Calculated properties

| Formula | Symmetry | System | Theory | Remark | Result |
|---|---|---|---|---|---|
| AgNCO | P2_1/m, no. 11 | Ge-on-Ag substitution, 1 of 8 replaced | DFT-r2SCAN | - | total spin magnetic moment of the cell 1 μB; maximum spin magnetic moment on a single atom 0.133 μB |
| MoWSnSeS5 | Cm, no. 8 | - | rev-vdW-DF2 | - | ΔHf -0.59 eV/atom |
| NbLa6O12(10-11) surface | R-3, no. 148 | film thickness 13.2 Å | DFT-r2SCAN | - | surface energy per unit area 1.01 J m⁻² |
| Pt2SrAs2(001) surface | P2_1/c, no. 14 | film thickness 13.3 Å | DFT-r2SCAN | - | surface energy per unit area 0.66 J m⁻² |
| TiP2O6F2 | P-3m1, no. 164 | ultrathin sheet, layer number N = 1 | DFT-r2SCAN | doubtful: it includes the strain energy of another functional's geometry | ΔHf -2.82 eV/atom |
| LiAg4Cu | Amm2 | - | DFT-r2SCAN | - | mass per unit volume 8.670 g cm⁻³; average distance from each atom to its closest neighbor 2.777 Å; lattice constant a 4.544 Å; b 2.858 Å; cell length c 14.80 Å; mean bond length at the Ag site for 12-fold coordination 2.835 Å |
| ordered In0.5Ga0.5As0.5Sb0.5 | Pmm2, no. 25 | neutral In antisite on the As site (site 3 of 3), simulation box of 24 atoms | DFT-r2SCAN | - | mean outward relaxation of the nearest neighbours around the defect 0.117 Å; max. displacement of host atoms 0.159 Å |
| OsCuSr2O6(100) surface | I4/m, no. 87 | film thickness 8.0 Å | HISS | doubtful: this k-mesh is coarse for a metal | CBM depth below vacuum 4.39 eV |
| Ni2CoB | P1, no. 1 | - | PET-OMat-S (machine-learned potential) | - | Debye temperature from elastic constants 469.4 K |
| AlPd2(001) surface | Pnma, no. 62 | film thickness 15.6 Å | DFT-r2SCAN | - | vacuum work function 4.47 eV |
| MgCN2(11-20) surface | R-3m, no. 166 | film thickness 6.5 Å | DFT-PBEsol | - | ionization energy 5.60 eV |
| kotulskite (PdTe) | - | Mg-on-Pd substitution, 1 of 16 replaced | DFT-HSE06 | - | electronic density of states near the Fermi level (within about 0.4 eV) 0.414 states/eV per atom |
| Bi4Si3O12 | I-43d, no. 220 | Co-on-Bi substitution, 1 of 8 replaced | PBEsol+DMFT | - | largest persistent d-electron local moment in the paramagnet 3.751 μB; max. d-shell μ_inst 3.780 μB |
| Ge14Sb2Se19 | R3, no. 146 | dopants on mutually distant sites | rVV10 | - | electronic density of states near the Fermi level (within about 0.4 eV) 0.407 states/eV per atom |
| 2H-VS2 | - | ultrathin sheet, 3L | rev-vdW-DF2 | - | average distance from each atom to its closest neighbor 2.350 Å; geometric thickness (center to center of the outermost atoms) 14.90 Å; mean layer spacing 5.958 Å |
| HfCu2S2Se(001) surface | C2/m, no. 12 | film thickness 6.6 Å | DFT-r2SCAN | - | surface energy per unit area 0.43 J m⁻² |